compound & space group & case & functional & result \\
\hline
In4Sb3As & P-43m & - & GGA-PBEsol & volume 33 Å³ per atom \\
Bi2Sb2SeTe5 & Pm & 2D sheet, 2 layers & PET-OMat-S+D3(BJ) (machine-learned potential) & cleavage energy 0.4 J/m² \\
HgSe & - & (110) thin film, about 9 Å thick, with Te for the outermost Se & GGA-PBEsol & mean distance to the nearest neighbour 2.637 Å; height between the outermost atoms 7.429 Å; distance from a replaced site to the nearest atom of the rest of the film 2.741 Å \\
Cd2HgF6 & Immm & - & GGA-PBEsol & shear modulus (Hill average) 25.78 GPa; Young's modulus (Hill average) 71.55 GPa; Poisson's ratio (Hill average) 0.388; longitudinal speed of sound in a polycrystal 4.357 km/s; transverse speed of sound in a polycrystal 1.867 km/s \\